Simulation summary

| compound | case | method | zero-point correction to the activation barrier [eV] |
|---|---|---|---|
| otherwise H-covered Si(001)-2×1 with unrebonded SB steps | reaction SiH2CH3* + H* → SiH2* + CH4(g) (elimination from an adsorbed fragment; the group's CH3 leaves with the other site's H) at two neighbouring atoms of a step's edge (Si-SiH2CH3 and Si-H), 4.73 nm² cell | r2SCAN+rVV10 | -0.07 |